First-principles data

## bare Ru(0001) slab, Mg atom (bonded to 2 C, and to 4 Ru of the surface) of intact adsorbed MgCp2, 0.99 nm⁻² coverage
r2SCAN ΔSCF on r2SCAN+rVV10 geometries results
remark: its lab check passed, but had no case like this; partly dissociated, with a bond stretched by over 18%; its calibration, in a metal, may not carry over
Mg 2p3/2 core-electron binding energy (CEBE) from E_F on a scale anchored to one measured line: 49.74 eV

## clean MgO(100) surface, surface Mg atom (bonded to 5 O, and to O of the adsorbate; 0.1 Å above the adsorbate-free surface's top heavy atom; one of 2 alike) beside intact adsorbed MoO2Cl2, 0.71 nm⁻² coverage
HSE06 ΔSCF on r2SCAN+rVV10 geometries results
remark: its lab check passed, but had no case like this; its calibration, in a metal, may not carry over; a bond of the surface opens
Mg 2p3/2 core ionization energy (relative to the vacuum level of the surface with no adsorbate, calibrated using one experimental peak): 53.90 eV

## α-cristobalite SiO2(101) with 4.9 Q³ silanols/nm², Mg atom (in Cl3HfMgO; bonded to O, and to 4 O of the surface) of the adsorbed product of the step Mg-O-H* + HfCl4 → Mg-O-HfCl3* + HCl (earlier: MgCp2 binds at O-H and loses Cp as CpH, then H2O replaces the grafted group's Cp with OH, releasing CpH), 0.61 nm⁻² coverage
PBEsol ΔSCF on r2SCAN+rVV10 geometries results
remark: its lab check passed, but had no case like this; its calibration, in a metal, may not carry over; the product may have lower forms
Mg 2p3/2 core ionization energy (relative to the vacuum level of the surface with no adsorbate, calibrated using one experimental peak): 56.30 eV

## hydroxylated α-Al2O3(0001) surface with 15.3 bridging OH groups per nm², Mg atom (in C5H5Mg; bonded to 5 C, and to 3 O of the surface) of the adsorbed product of the step O-H* + MgCp2 → O-Mg(C5H5)* + CpH, 0.73 nm⁻² coverage
PBEsol ΔSCF on r2SCAN+rVV10 geometries results
remark: its lab check passed, but had no case like this; its calibration, in a metal, may not carry over; the product may have lower forms
Mg 2p3/2 core ionization energy (relative to the vacuum level of the surface with no adsorbate, calibrated using one experimental peak): 53.66 eV